First-principles data

According to r2SCAN+rVV10, C17H14N4OS (space group P-1, no. 2) has a VB1–VB2 splitting of 0.10 eV.
According to DFT (r2SCAN), La2Hf2O5S2 (space group I4/mmm, no. 139) has a VB1–VB2 splitting of 0.00 eV.
At the DFT (r2SCAN) level, SrZnOTe (space group Cmc21, no. 36) shows a VB1–VB2 splitting of 0.20 eV.
At the DFT (r2SCAN) level, Cs2SrP2O7 (space group C2/c, no. 15) shows a VB1–VB2 splitting of 0.00 eV.
According to r2SCAN+rVV10, FrTlO (space group C2/m, no. 12) has a VB1–VB2 splitting of 0.59 eV.
According to DFT (r2SCAN), Sr9Cu2Zn4O14 (space group C2/m, no. 12) has a VB1–VB2 splitting of 0.00 eV.
According to r2SCAN+rVV10, cubic CsSnI3 (space group Pm-3m) has a VB1–VB2 splitting of 2.11 eV.
According to DFT (r2SCAN), Tl4Zn3F10 (space group I4/mmm, no. 139) has a VB1–VB2 splitting of 0.00 eV.
At the DFT (r2SCAN) level, CuScHfS4 (space group Imma, no. 74) shows a VB1–VB2 splitting of 0.00 eV.
According to r2SCAN+rVV10, Cs3OAt (space group P63/mmc, no. 194) has a VB1–VB2 splitting of 0.00 eV.
At the DFT (r2SCAN) level, Sr2AuN (space group R3m, no. 160) shows a VB1–VB2 splitting of 0.00 eV.
At the r2SCAN+rVV10 level, C17H12BrClN2O (space group P-1) shows a VB1–VB2 splitting of 0.00 eV.